Computed values

Q: What does PW91 give for the (010) surface plane of Ga₂AlAs₃ (Imm2, #44) (18.3 Å thick film) (remark: doubtful: it includes the strain energy of another functional's geometry)?
A: The surface energy per unit area is 0.6 J/m².

Q: What does PET-MAD-S 1.6+D3(BJ) (machine-learned potential) give for the (0001) surface plane of β-Si₃N₄ (P6₃/m, #176) (4.4 Å thick film)?
A: The surface energy per unit area is 3.3 J/m².
Measurements on Si3N4 (phase not stated) find a mean surface energy of 1.8 J/m² (clean powder surface).